NbWMo (space group I4mm)
functional: r²SCAN
enthalpy of formation: -0.09 eV/atom

MnO2 (space group R-3m)
functional: r²SCAN+U+rVV10
enthalpy of formation: -1.78 eV/atom
measured: MnO2 (TiO2 type): formation enthalpy -520 kJ/mol